Calculated properties

optB88-vdW predicts that Sc2Ni2O7 (No. 227) has a calculated largest energy gap near the Fermi level of 0.682 eV and a calculated energy gap between occupied and unoccupied states of 0.682 eV. DFT-HSE06 gives a Sb atom occupying a Si lattice site in MgCu2SiS2Se2 (No. 42) (1 in 4) a calculated largest energy gap near the Fermi level of 1.161 eV and a calculated energy gap between occupied and unoccupied states of 0.000 eV. HSE06+D3(BJ) predicts that a Te atom occupying a Se lattice site (site 5 of 6) in Sn2SSe3 (No. 1) (1 in 12) has a calculated largest energy gap near the Fermi level of 1.059 eV and a calculated energy gap between occupied and unoccupied states of 1.059 eV. DFT-HSE06 predicts that a Tc atom occupying a Ru lattice site (site 1 of 3) in high-temperature Ru2Ge3 (1 in 16) has a calculated largest energy gap near the Fermi level of 0.691 eV and a calculated energy gap between occupied and unoccupied states of 0.000 eV. As measured, undoped Ru2Ge3 (tetragonal (high-temperature), P-4c2) has a band gap of 0.34 eV (high-temperature phase, from resistivity, resistivity vs temperature). PBE0 predicts that a Cl atom occupying an O lattice site (2-fold site) in glaserite-type K3YV2O8 (12.5% Cl) has a calculated largest energy gap near the Fermi level of 3.406 eV, a calculated energy gap between occupied and unoccupied states of 0.000 eV, a net μ_spin per cell of 1 μB and a maximum site-projected spin moment of 0.989 μB. DFT-PBEsol gives Ag2HPO4 (No. 151) a calculated largest energy gap near the Fermi level of 1.232 eV and a calculated energy gap between occupied and unoccupied states of 1.232 eV. HISS gives a neutral O vacancy (site 5 of 8) in HfZr3O8 (No. 8) (36-atom cell) a calculated largest energy gap near the Fermi level of 4.198 eV and a calculated energy gap between occupied and unoccupied states of 2.313 eV. DFT-HSE06 gives As substituting for O (site 1 of 2) in hexagonal BaTiO3 (P63/mmc) (1 in 18) (remark: doubtful) a calculated largest energy gap near the Fermi level of 0.979 eV, a net μ_spin per cell of 0.000 μB and a maximum site-projected spin moment of 0.000 μB. In experiments on undoped BaTiO3 (tetragonal, P4mm), the band gap is 3.3 eV. DSH gives a Ga atom occupying an Al lattice site (site 6 of 7) in InAl7P2As6 (No. 6) (1 in 14) a calculated largest energy gap near the Fermi level of 2.229 eV and a calculated energy gap between occupied and unoccupied states of 2.229 eV. DFT-HSE06 gives a neutral O interstitial in Cd3HgSe2Te2 (No. 38) (32-atom cell) a calculated largest energy gap near the Fermi level of 0.995 eV and a calculated energy gap between occupied and unoccupied states of 0.995 eV. DFT-HSE06 gives Mg2HfO4 (No. 227) a calculated largest energy gap near the Fermi level of 6.236 eV and a calculated energy gap between occupied and unoccupied states of 6.236 eV. DFT (LDA) predicts that In substituting for Al in MgAl2Se4 (P-42m) (1 in 8) has a calculated largest energy gap near the Fermi level of 1.817 eV and a calculated energy gap between occupied and unoccupied states of 1.817 eV.